| compound | system | method | remark | ¹⁷O QCC (C_Q) [MHz] |
|---|---|---|---|---|
| a-InGaZnO4 | O atom (bonded to 1 In, 1 Ga and 1 Zn at 1.83 to 2.18 Å), pristine, quenched model 4 | r2SCAN with semicore states | such values missed their lab check; a learned potential made the glass | 5.27 |
| amorphous In-Ga-Zn oxide (In:Ga:Zn = 5:1:6) | O atom (bonded to 3 In and 1 Zn; 2.53 Å from the defect) at interstitial H (charge -1; as a hydroxyl; nearest metals In at 2.2 Å, Zn at 2.4 Å, Zn at 2.5 Å, In at 2.5 Å and In at 2.9 Å) | HSE06 on r2SCAN geometries | such values missed their lab check; a learned potential made the glass; metals trap two of the electrons, and in HSE06 such forms are almost never as stable as charge +1; includes a lasting rearrangement of the glass | 2.68 |